Calculated properties

Within HSE06, TiSnPb2S6 (space group Amm2) (pressurized to 4 GPa) is found to have a calculated smallest direct gap of 1.001 eV.